Task: estimate the RPBE-D3//r2SCAN+rVV10 result for AlMe2(OiPr) adsorbed on amorphous Al2O3 with 7.2 F per nm² (coverage 0.90 per nm², intact) (remark: not checked against measurements; one small patch, and a learned potential made the glass; counts from the monomer, though the vapour can be largely dimers; the surface is metastable, as it has a lower form; a bond of the surface opens).
Answer: E_slab+ads − E_slab − E_ads,free -2.49 eV

Q: What does ωB97M-V//ωB97X-D3(BJ) give for the gas-phase dissociation Mo(CO)5(SMe2)⁺ → Mo(CO)5 + Me2S⁺ (remark: not checked against measurements; far from the other functionals)?
A: The fragmentation energy at 0 K is 2.77 eV.